Simulation summary

| Compound | Space group | Functional | Crystallographic density Dx [g/cm^3] | Energy relative to competing phases [meV/atom] | Cohesive energy [eV atom⁻¹] |
|---|---|---|---|---|---|
| O₈Sn₃Ti | Immm | r2SCAN | 6.30 | 28 | 5.31 |